Computed values

HSE06@PBE run on cubic LAO (Pm-3m), uniaxially strained by -0.8% along [111] finished: calculated minimum vertical band gap = 5.289 eV; vs experimental value: unstrained LaAlO3 (perovskite, R-3c): band gap = 5.6 eV
HSE06@PBE run on monoclinic HfPtS4 (P2/m) finished: calculated minimum vertical band gap = 1.880 eV